DFT results

1. CrHf2N3 [P-3m1, no. 164]: PBEsol+DMFT largest lasting moment of a d shell in the paramagnet 2.056 μB, largest instantaneous moment of a d shell 2.517 μB
2. Cu3NiPt2, film with its surfaces parallel to the (001) planes, ~11 Å thick, indexed on the ordered crystal's axes: PBEsol+DMFT largest lasting moment of a d shell in the paramagnet 0.467 μB, largest instantaneous moment of a d shell 1.034 μB, mass enhancement of the quasiparticles 1.677
3. (001)-oriented wolframite-type FeMoO4 surface, t_film = 7.3 Å: PBEsol+DMFT largest lasting moment of a d shell in the paramagnet 3.762 μB, largest instantaneous moment of a d shell 3.799 μB
4. Al2Co2IrMn2Pt [P-4m2, no. 115], zinc-on-iridium substitution, 1 in every 4 substituted: PBEsol+DMFT largest lasting moment of a d shell in the paramagnet 3.546 μB, largest instantaneous moment of a d shell 3.707 μB